{"formula": "HfO6Pb2Ti", "sg": "#38", "xc": "RPBE", "calculated lowest direct bandgap [eV]": 2.366}